First-principles data

PBEsol ΔSCF on r2SCAN+rVV10 geometries predicts that a surface O atom (bonded to H and Si, and to Hf of the adsorbate; level with the adsorbate-free surface's top heavy atom) beside the adsorbed product of the step O-H* + Hf(OEt)4 → O-Hf(OEt)3* + EtOH on α-cristobalite SiO2 (101) with silanol number αOH = 4.9 nm⁻² (single silanols) (θ = 0.61 nm⁻²) (remark: its lab check passed, but had no case like this; the product may have lower forms) has an EB(O 1s) (adsorbate-free surface E_vac = 0, calibrated to one experimental line) of 538.89 eV and a XPS chemical shift of O 1s from the substrate component of 0.95 eV.